Calculated properties

Calculations on ZnAg2Li2F6 (C2/m) with r2SCAN yield a hole effective mass at 4° from [101] of 1.5 m_e, a hole effective mass along the b axis of 10 m_e and a hole effective mass at 14° from [10−1] of 49 m_e.
Calculations on WUCd2O8 (Cmmm) with r2SCAN yield an effective hole mass parallel to a of 0.39 m_e, a hole mass parallel to the c-axis of 9.1 m_e and a hole effective mass along the b axis of 9.3 m_e.
With r2SCAN, we obtain for Ba2In2O5 (C2/c) a m* of holes at 31° from the a-axis of 0.50 m_e, a hole effective mass along the b axis of 1.8 m_e and an effective mass of holes at 31° to the ab-plane normal of 2.0 m_e.
With r2SCAN, we obtain for BeCdSe2 (Cm) a hole effective mass along the b axis of 0.21 m_e, an effective mass of holes at 23° to the ab-plane normal of 0.95 m_e and a hole effective mass at 4° from [10−1] of 7.2 m_e.
Calculations on Np2CdCs2S6 (C2/m) with r²SCAN+rVV10 yield a hole effective mass along the b axis of 7.4 m_e, a hole effective mass at 10 degrees from the direction perpendicular to the bc plane of 16 m_e and a m_h at 10° to [001] of 31 m_e.
With r2SCAN, we obtain for MnBeTlS3 (Cmcm) a hole mass parallel to the c-axis of 0.70 m_e, an effective hole mass parallel to a of 1.7 m_e and a hole effective mass along the b axis of 13 m_e.
Calculations on ScCoAgCl6 (P-31c) with r²SCAN+U yield a hole effective mass in the ab plane of 3.4 m_e and a hole mass parallel to the c-axis of 2.2 m_e.
Calculations on KYC8O8 (P4/mcc) with r2SCAN yield a hole effective mass in the ab plane of 11 m_e and a hole mass parallel to the c-axis of 1.1 m_e.
With r²SCAN+rVV10, we obtain for HgBF4 (C2/m) a hole effective mass along the b axis of 3.3 m_e, a m* of holes at 12° from the a-axis of 9.6 m_e and an effective mass of holes at 12° to the ab-plane normal of 26 m_e.
Calculations on Ba3TiMo2O9 (C2) with r²SCAN+U yield a hole effective mass along the b axis of 0.79 m_e, a hole effective mass at 11° from [10−1] of 7.8 m_e and an effective mass of holes at 24° to the ab-plane normal of 25 m_e.
With r²SCAN+U, we obtain for NiZnLiF6 (P42nm) a hole effective mass in the ab plane of 2.6 m_e.
Calculations on CrSrLi3N3 (R-3) with r2SCAN yield a hole effective mass in the ab plane of 3.6 m_e and a hole mass parallel to the c-axis of 2.0 m_e.
With r2SCAN, we obtain for Na4P4O8N4H4·2H2O (C2/c) a hole effective mass along the b axis of 28 m_e and a hole effective mass along a* of 32 m_e.
Calculations on P5N6H5Cl8O2 (P-1) with r²SCAN+rVV10 yield a hole effective mass at 5° from [1−1−1] of 36 m_e.
With r2SCAN, we obtain for UCoLiS3 (P21/m) a hole effective mass along the b axis of 2.0 m_e and an effective hole mass parallel to a of 41 m_e.
With r2SCAN, we obtain for Na3PuO4 (Cmmm) a hole mass parallel to the c-axis of 3.1 m_e.
With r²SCAN+rVV10, we obtain for GaSr2O3Br (P4/nmm) a hole effective mass in the ab plane of 1.1 m_e.
With r²SCAN+U+rVV10, we obtain for Mn3Cs6Cl14 (P3) a hole effective mass in the ab plane of 44 m_e and a hole mass parallel to the c-axis of 18 m_e.
With r²SCAN+U, we obtain for WLiFrO4 (I-4) a hole effective mass in the ab plane of 5.1 m_e and a hole mass parallel to the c-axis of 5.7 m_e.
With r²SCAN+rVV10, we obtain for C9H11AlO2S (P-1) a m* of holes at 23° from the a-axis of 4.8 m_e, a hole effective mass at 22° from [011] of 12 m_e and an effective hole mass at 18 degrees from the direction perpendicular to the a–c plane of 21 m_e.
Calculations on C18H12CrN3O2 (P-1) with r²SCAN+rVV10 yield a hole effective mass at 11° from [11−1] of 1.8 m_e, a hole effective mass at 16° from [1−10] of 2.6 m_e and a hole effective mass at 12° from [111] of 17 m_e.
With r2SCAN, we obtain for BiY3S6 (P21/m) a m_h at 9° to [001] of 1.1 m_e, a hole effective mass along the b axis of 1.7 m_e and a hole effective mass at 9 degrees from the direction perpendicular to the bc plane of 3.5 m_e.
With r2SCAN, we obtain for TaPuO4 (P2/c) a hole effective mass at 4° from [101] of 20 m_e and a hole effective mass at 6° from [10−1] of 48 m_e.
Calculations on Li2BF5 (I41/amd) with r2SCAN yield a hole effective mass in the ab plane of 30 m_e and a hole mass parallel to the c-axis of 28 m_e.
With r2SCAN, we obtain for Pr2SbO5F (P21/c) a hole effective mass along the b axis of 3.4 m_e, a m_h at 12° to [001] of 6.8 m_e and a hole effective mass at 12 degrees from the direction perpendicular to the bc plane of 28 m_e.
Calculations on CsIF2 (P63/mmc) with r2SCAN yield a hole effective mass in the ab plane of 3.2 m_e and a hole mass parallel to the c-axis of 21 m_e.
Calculations on UFeSe3 (Cmcm) with r2SCAN yield a hole effective mass along the b axis of 2.3 m_e, a hole mass parallel to the c-axis of 4.3 m_e and an effective hole mass parallel to a of 5.4 m_e.
Calculations on UTl2NaSe4 (P2/m) with r²SCAN+rVV10 yield an effective mass of holes at 3° to the ab-plane normal of 0.51 m_e, a hole effective mass along the b axis of 2.1 m_e and a m* of holes at 3° from the a-axis of 4.4 m_e.
Calculations on Co2BiF9 (C2) with r²SCAN+U yield a hole effective mass along the b axis of 3.5 m_e, a hole effective mass at 9° from [101] of 3.6 m_e and a hole effective mass at 17° from [10−1] of 5.1 m_e.
With r²SCAN+rVV10, we obtain for CsNdHgSe3 (Cmcm) an effective hole mass parallel to a of 0.33 m_e, a hole mass parallel to the c-axis of 1.7 m_e and a hole effective mass along the b axis of 2.8 m_e.
Calculations on RhLi3F6 (R-3) with r2SCAN yield a hole effective mass in the ab plane of 23 m_e and a hole mass parallel to the c-axis of 23 m_e.
Calculations on Ti2CrNa2Se6 (P-1) with r2SCAN yield an effective hole mass at 15 degrees from the direction perpendicular to the a–c plane of 0.61 m_e, a m* of holes at 7° from the a-axis of 2.4 m_e and an effective mass of holes at 7° to the ab-plane normal of 14 m_e.